DFT results

Compound & Symmetry & System & Method & Result \\
\hline
Lu(SH)S & Cmc2$_{1}$, no. 36 & (010) surface plane & r2SCAN+rVV10 & surface energy 0.11 J/m2 \\
CsTaN$_{2}$ & I$\bar{4}$2d, no. 122 & - & r2SCAN+rVV10 & energy of formation -1.17 eV/atom \\
NbSn & Pnma, no. 62 & - & DFT (r2SCAN) & volume 21.6 Å³/atom \\
HfTi3N & Pmn21 & (010) surface & the study of adsorption in HSE06+D4 (starting from r2SCAN's structures) & adsorption energy of H by HSE06+D4 -1.30 eV \\